Simulation summary

## Hf<sub>5</sub>Te<sub>4</sub> (space group I4/m), (110) slab
r²SCAN results
E<sub>surf</sub>: 0.53 J/m²